compound; space group; system; method; result
monoclinic silver indium bismuth antimonide Ag6In8BiSb; Cm, no. 8; -; PET-MAD-S 1.6 (machine-learned potential); bulk modulus 49 GPa
(0001)-oriented beta-tin nitride surface; P6_3/m, no. 176; 5.2 Å thick film; RPBE; EA 5.2 eV